r²SCAN on HSE06 geometries gives silicon replacing boron (Si_B) in h-BN (at the measured lattice, charge 0, spin 1/2, about C3v symmetry, nucleus: N with 3 B at 1.45 Å, 3.08 Å from the atom with the most spin) a ¹⁴N quadrupole coupling constant e²qQ/h of -0.17 MHz and a Voronoi spin population of the atom of 0.086 electrons.